Calculated properties

Calculations on LaAlO3 in its perovskite form ((111) film at 0% biaxial strain, space group Imma, pseudocubic axes a ≤ b ≤ c, single domain at 0 K and fixed strain) with DFT (LDA) (remark: not checked against measurements) yield a mean zero-frequency dielectric permittivity ε(0) of 25.5, an out-of-plane static κ of 24.4, a static κ along the a axis of 25.1, a static relative permittivity along the b axis of 25.7 and an ε_c(0) of 25.6.
With PBEsol on r2SCAN geometries, we obtain for scandium interstitial in amorphous InGaZnO4 (charge +3, Fermi level at the gap centre, ⟨lowest-energy site⟩ averaged over the simulation cells) (remark: not checked against measurements; a learned potential made the glass) a formation energy in the Sc-rich limit (bulk Sc reference) of -7.86 eV and a formation energy with μ_Sc set to the energy of an isolated Sc atom of -12.39 eV.
Calculations on an unsupported 8-cation-layer HfO2 (001) slab cleaved from the monoclinic P21/c phase (2 O removed per 26 Å² of each surface, with 2 F added in place of each) with one-shot HSE06 on r2SCAN+rVV10 orbitals and geometries (remark: not checked against measurements) yield a specific surface energy (mean of both faces, relative to the crystal and free HF and H2O at 0 K) of -0.96 J m-2, an E_rel w.r.t. bulk monoclinic P21/c, HF(g) and H2O(g) at 0 K of -197.6 meV per cation, an energy of the exchange reaction between the bare film and HF, evolving H2O, per O replaced by 2 F (negative if exothermic) of -2.124 eV and an ionisation energy change ΔIE from the bare film (bulk band-edge reference, two-face average) of 1.73 eV.
With DFT-HSE06, we obtain for polar orthorhombic (Pca21) ZrO2 with Bi on 6.25% of the cation sites and compensating vacancies on 1.56% of the O sites (zero stress, one Zr30Bi2O63 special quasirandom structure (SQS)) a ⟨ε^S⟩, static relative permittivity of 26.0, a clamped static relative permittivity along a (long axis) of 22.2, a static relative permittivity ε_r along the b axis at constant strain of 27.2 and a static dielectric constant along the polar c axis at fixed strain of 28.5.